Computed values

PBEsol gives SC16 gallium monoarsenide (Pa-3) (+2.25% biaxial strain in (111), no Poisson relaxation) an E_strained − E_unstrained of 10.07 meV atom⁻¹ and an average in-plane stress (tensile positive) of 3.294 GPa.
Stillinger-Weber (force field) predicts that CdHgZn2Se4 (Cm) (-2% uniaxial strain along [100]) has an E_strained − E_unstrained of 2.401 meV atom⁻¹ and a uniaxial normal stress (compression negative) of -1.504 GPa.
r2SCAN gives rhombohedral Ga2Al2BP5 (R3m) (+1.5% biaxial strain in (10-10), no Poisson relaxation) an E_strained − E_unstrained of 6.157 meV atom⁻¹ and an average in-plane stress (tensile positive) of 3.399 GPa.
rigid-ion Morse (force field) gives Mg4ZnO5 (I4/mmm) (+2.4% biaxial strain in the (001) plane) an E_strained − E_unstrained of 9.957 meV atom⁻¹ and an average in-plane stress (tensile positive) of 6.610 GPa.
PBEsol predicts that alpha-Zr2N2S (ε_[0001] = -1.6%, uniaxial) has an E_strained − E_unstrained of 2.480 meV atom⁻¹ and a uniaxial normal stress (compression negative) of -3.429 GPa.
PBEsol predicts that cubic TaNiGa (F-43m) (-2% isotropic strain within the (001) plane) has an E_strained − E_unstrained of 12.91 meV atom⁻¹ and an average in-plane stress (tensile positive) of -6.931 GPa.
r2SCAN gives Fr2RbH3 (I4/mmm) (-3% biaxial strain in the (100) plane) an E_strained − E_unstrained of 4.156 meV atom⁻¹ and an average in-plane stress (tensile positive) of -0.718 GPa.
rigid-ion Morse (force field) predicts that BaSr3O4 (Pm-3m) (+2% biaxial strain in the (001) plane) has an E_strained − E_unstrained of 7.174 meV atom⁻¹ and an average in-plane stress (tensile positive) of 3.006 GPa.
PBEsol predicts that LaLu3N2Se2F2 (Cm) (-1% biaxial strain in the (010) plane) has an E_strained − E_unstrained of 1.579 meV atom⁻¹ and an average in-plane stress (tensile positive) of -1.386 GPa.
SCAN predicts that tetragonal SnSi3 (P-4m2) (ε_[100] = +1.5%, uniaxial) has an E_strained − E_unstrained of 2.272 meV atom⁻¹ and a uniaxial normal stress (compression negative) of 2.057 GPa.
r2SCAN gives SnSi7 (Amm2) (+1.5% uniaxial strain along [001]) an E_strained − E_unstrained of 1.794 meV atom⁻¹ and a uniaxial normal stress (compression negative) of 1.788 GPa.
r2SCAN+rVV10 predicts that TeO2 (Fdd2) (+3% biaxial strain in the (001) plane) has an E_strained − E_unstrained of 9.668 meV atom⁻¹ and an average in-plane stress (tensile positive) of 3.464 GPa.
MS0 gives BaSiF6 (R-3m) (+3% uniaxial strain along [0001], other dimensions held) an E_strained − E_unstrained of 2.940 meV atom⁻¹ and a uniaxial normal stress (compression negative) of 3.118 GPa.
PBEsol predicts that Zn2Ge2P2SbAs (P1) (+2.4% biaxial strain in the (001) plane, other dimensions held) has an E_strained − E_unstrained of 11.89 meV atom⁻¹ and an average in-plane stress (tensile positive) of 3.381 GPa.
PET-MAD-S 1.6 (machine-learned potential) gives Ba6Sr2MgCa3 (Imm2) (+0.75% uniaxial strain along [100]) an E_strained − E_unstrained of 0.127 meV atom⁻¹ and a uniaxial normal stress (compression negative) of 0.107 GPa.
PET-MAD-S 1.6 (machine-learned potential) predicts that Ga2At3 (I41/amd) (-0.75% biaxial strain in the (110) plane) has an E_strained − E_unstrained of 0.373 meV atom⁻¹ and an average in-plane stress (tensile positive) of -0.208 GPa.
LDA predicts that rhombohedral RbCd4P2As (R-3m) (+0.5% isotropic strain within the (0001) plane) has an E_strained − E_unstrained of 0.336 meV atom⁻¹ and an average in-plane stress (tensile positive) of 0.553 GPa.
GAM predicts that rhombohedral NaGeCl3 (R3c) (+1.5% isotropic strain within the (0001) plane) has an E_strained − E_unstrained of 0.243 meV atom⁻¹ and an average in-plane stress (tensile positive) of 0.239 GPa.
PET-OMat-S (machine-learned potential) gives orthorhombic Cu2HgGeS2Te2 (Fmm2) (+1.6% isotropic strain within the (010) plane) an E_strained − E_unstrained of 3.694 meV atom⁻¹ and an average in-plane stress (tensile positive) of 1.486 GPa.
PBEsol gives monoclinic Fr6H2BrCl3 (Cm) (+3% isotropic strain within the (100) plane) an E_strained − E_unstrained of 3.145 meV atom⁻¹ and an average in-plane stress (tensile positive) of 0.403 GPa.
PBEsol gives wolframite indium orthotantalate (P2/c) (uniaxial [010] strain of +1%, laterally clamped) an E_strained − E_unstrained of 0.934 meV atom⁻¹ and a uniaxial normal stress (compression negative) of 2.461 GPa.
r2SCAN+D4+SOC gives wurtzite indium monoantimonide (ε_[0001] = -0.75%, uniaxial) an E_strained − E_unstrained of 0.499 meV atom⁻¹ and a uniaxial normal stress (compression negative) of -0.604 GPa.
r2SCAN predicts that trigonal KNaCu2Se2 (P-3m1) (-3% biaxial strain in (0001), no Poisson relaxation) has an E_strained − E_unstrained of 22.42 meV atom⁻¹ and an average in-plane stress (tensile positive) of -5.930 GPa.
MACE-MPA-0 (machine-learned potential) predicts that tetragonal NaAg4Br5 (I4/mmm) (-1.6% isotropic strain within the (001) plane) has an E_strained − E_unstrained of 2.085 meV atom⁻¹ and an average in-plane stress (tensile positive) of -0.861 GPa.